1. AgCoIrF6 (P-31c, trigonal): r²SCAN+U valence-band hole effective mass within the ab plane 8.7 m_e, hole effective mass along the c axis 6.6 m_e